First-principles data

Compound & Symmetry & System & Functional & Remark & Result \\
\hline
CdHgZn5S7 & R3m & - & HSE06 & - & ΔH_f -0.82 eV atom⁻¹ \\
MoW2RuCN & Imm2, #44 & - & PET-OMat-S (machine-learned potential) & - & cell volume per atom 12.2 Å3/atom \\
AgGa4AlSe8 & P-42m, #111 & - & PBEsol & doubtful & mean electronic dielectric constant ε_∞ 8.459; long-wavelength refractive index n_∞ averaged over polarisation directions 2.909 \\
Mg4In3Ga & P4/mmm & - & PBEsol & - & cell volume per atom 21.5 Å3/atom \\
Cs2AlH5 & P4/mmm & - & PET-MAD-S 1.6 (machine-learned potential) & - & lowest zone-center optical phonon frequency (negative if imaginary) -68.99 cm-1 \\
Ca2ScTaO6 & P4/mmm, #123 & - & TASK & - & electron effective mass 0.66 m_0 \\
CuSi2P3 & Imm2, #44 & - & PBEsol & - & bulk modulus B_0 105 GPa \\
Ca3ZnN2O & P4/mmm & - & PBEsol & - & C13 50.03 GPa; C33 235.8 GPa; C44 38.42 GPa; Poisson's ratio (Voigt–Reuss–Hill average) 0.257; longitudinal sound speed in the polycrystalline material 6.813 km s⁻¹; aggregate shear-wave velocity V_S 3.899 km s⁻¹ \\
LiInSe2 & P-4m2, #115 & - & r2SCAN & - & cell volume per atom 26.1 Å3/atom \\
Cd2SnPbBi4 & I-4, #82 & - & PET-OMAD-S (machine-learned potential) & - & bulk modulus B_0 34 GPa \\
CsRbKNaS2 & Pmm2 & - & PBEsol & - & max. Γ phonon freq. (computed cell) 210.1 cm-1; CsRbNa2S2–CsRbK2S2 mixing energy (P4mm endmembers as reference) 25.53 meV atom⁻¹ \\
ScNbW4 & F-43m, #216 & - & HISS & - & density of states within about 0.2 eV of the Fermi energy 0.259 states/eV per atom \\
In2Ga2Al3As7 & R3m, #160 & - & PET-MAD-S 1.6 (machine-learned potential) & - & C44 30.45 GPa; Poisson's ratio (Voigt–Reuss–Hill average) 0.268; Vickers hardness (empirical model) 5.210 GPa; longitudinal sound speed in the polycrystalline material 4.798 km s⁻¹; aggregate shear-wave velocity V_S 2.700 km s⁻¹; Debye temperature from elastic constants 308.3 K \\
SrCaS2 & R-3m & - & r²SCAN-L & - & cell volume per atom 24.9 Å3/atom \\
SrMgZn2Ge2 & P-3m1, #164 & under biaxial strain of -2.4% in the (0001) plane & r2SCAN & - & lowest zone-center optical phonon frequency (negative if imaginary) 58.21 cm-1 \\
MgVO3 & Cmcm, #63 & - & PBEsol+DMFT & - & maximum long-time d-shell magnetic moment in the paramagnetic phase 1.013 μ_B; maximum short-time (τ = 0) d-shell moment 1.585 μ_B \\